crystal & case & theory & Si-As bond distance (bond to the leaving group) [angstrom] & magnitude of the imaginary frequency ν‡ [cm^-1] \\
\hline
third transition state in the aqueous cleavage of the Si-As bond of SiH2(OH)-AsH2 (a cluster model of arsenic-doped silicon) by OH⁻ with N(CH3)4⁺ & 3 further explicit waters, etchant at 1 mol/L, its parts already together, associative path; at this point: H transfer & B3LYP-D4/C-PCM & 4.158 & 1184 \\